Simulation summary

We ran LDA on titanium monoxide (P6̄2m) ((0001)-plane biaxial strain: +0.75%) and found that its computed band gap E_g is 0.0 eV.